ordered Mg₀.₅Zn₀.₅O [P3m1, no. 156], +1.5% uniaxial strain along [0001]; PET-OMat-S (machine-learned potential); E(ε) − E(0) 1.083 meV atom⁻¹; uniaxial stress σ (positive in tension) 1.930 GPa
berlinite (AlPO₄), -4.5% uniaxial strain along [11-20]; PBEsol; E(ε) − E(0) 5.111 meV atom⁻¹; uniaxial stress σ (positive in tension) -2.418 GPa
Fe₅Ni [Cmmm, no. 65], +2.25% shear strain between [100] and [010]; PET-OMat-S (machine-learned potential); E(ε) − E(0) 0.742 meV atom⁻¹; tangential stress 0.934 GPa
ordered Ge₀.₂₅Si₀.₇₅ [P4̄m2, no. 115], +3% biaxial strain in the (100) plane, other dimensions held; GFN1-xTB (tight binding); E(ε) − E(0) 21.74 meV atom⁻¹; ⟨σ_∥⟩ (tension positive) 4.643 GPa
cubic SrTiO3 [Pm-3m], +1.5% biaxial strain in the (111) plane; PET-OMAD-S (machine-learned potential); E(ε) − E(0) 5.835 meV atom⁻¹; ⟨σ_∥⟩ (tension positive) 5.191 GPa
ordered Sn₀.₁Ge₀.₂Si₀.₇ [R3m, no. 160], +2.25% biaxial strain in the (0001) plane; PET-MAD-S 1.6 (machine-learned potential); E(ε) − E(0) 11.15 meV atom⁻¹; ⟨σ_∥⟩ (tension positive) 3.531 GPa
WTeO₆ [R3̄, no. 148], +3% biaxial strain in the (0001) plane; PET-OMat-S (machine-learned potential); E(ε) − E(0) 8.345 meV atom⁻¹; ⟨σ_∥⟩ (tension positive) 3.390 GPa
Cu2GaInSe4 [I-4], +2.4% biaxial strain in the (001) plane, other dimensions held; PET-OMat-S (machine-learned potential); E(ε) − E(0) 9.839 meV atom⁻¹; ⟨σ_∥⟩ (tension positive) 2.607 GPa
Zr3GeO8 [I-42m], +2.4% biaxial strain in the (001) plane, other dimensions held; rigid-ion Morse (force field); E(ε) − E(0) 24.72 meV atom⁻¹; ⟨σ_∥⟩ (tension positive) 14.05 GPa
GeSi₂ [Cm, no. 8], +2% uniaxial strain along [010], other dimensions held; Tersoff (force field); E(ε) − E(0) 4.367 meV atom⁻¹; uniaxial stress σ (positive in tension) 3.337 GPa
ZrS₂, atomically thin sheet, +3% biaxial strain in its plane; PBEsol; E(ε) − E(0) 22.69 meV atom⁻¹; mean in-plane 2D stress (positive = tensile) 3.264 N/m
In3PAsSb [Cm], -1.5% uniaxial strain along [100]; PBEsol; E(ε) − E(0) 1.932 meV atom⁻¹; uniaxial stress σ (positive in tension) -1.261 GPa
CaRh2O4 [Fd-3m], +3% uniaxial strain along [111]; PBE; E(ε) − E(0) 5.458 meV atom⁻¹; uniaxial stress σ (positive in tension) 4.658 GPa
alpha-YAl₃, -2.4% biaxial strain in the (0001) plane; r2SCAN (remark: doubtful); E(ε) − E(0) 12.34 meV atom⁻¹
tetragonal YOCl, +3.38% shear strain between [001] and [100]; PBE; E(ε) − E(0) 1.415 meV atom⁻¹; tangential stress 0.778 GPa
ZnSiO3 [R32], +4.5% uniaxial strain along [11-20], other dimensions held; rigid-ion Morse (force field); E(ε) − E(0) 14.61 meV atom⁻¹; uniaxial stress σ (positive in tension) 9.730 GPa
ordered NbAs₀.₅P₀.₅ [Pc, no. 7], +0.75% uniaxial strain along [001]; PBEsol; E(ε) − E(0) 0.644 meV atom⁻¹; uniaxial stress σ (positive in tension) 1.668 GPa
PdAu₃Sn [P3m1, no. 156], -0.75% biaxial strain in the (0001) plane; PET-OMAD-S (machine-learned potential); E(ε) − E(0) 1.051 meV atom⁻¹; ⟨σ_∥⟩ (tension positive) -1.170 GPa
Ni₇Al₂Ga₂ [P6̄m2, no. 187], -3% biaxial strain in the (0001) plane, other dimensions held; PET-OMat-S (machine-learned potential); E(ε) − E(0) 30.43 meV atom⁻¹; ⟨σ_∥⟩ (tension positive) -14.17 GPa
ordered MoSe₁.₅Te₀.₅ [P3m1, no. 156], -1.5% uniaxial strain along [11-20]; PBE+D3(BJ); E(ε) − E(0) 2.486 meV atom⁻¹; uniaxial stress σ (positive in tension) -2.604 GPa
PbGeCTe, atomically thin sheet, -1% biaxial strain in its plane; SevenNet-0 (machine-learned potential); E(ε) − E(0) 2.534 meV atom⁻¹; mean in-plane 2D stress (positive = tensile) -1.674 N/m
NbCoSn [F-43m], -1.5% biaxial strain in the (001) plane; PET-OMat-S+D3(BJ) (machine-learned potential); E(ε) − E(0) 8.380 meV atom⁻¹; ⟨σ_∥⟩ (tension positive) -5.333 GPa
MnFePd3Ni3 [P-4m2], -1% biaxial strain in the (001) plane; PET-OMat-S (machine-learned potential); E(ε) − E(0) 1.764 meV atom⁻¹; ⟨σ_∥⟩ (tension positive) -2.228 GPa
InGa3Te4 [P3m1], +1% uniaxial strain along [1-100]; PBE+D3(BJ); E(ε) − E(0) 0.523 meV atom⁻¹; uniaxial stress σ (positive in tension) 0.582 GPa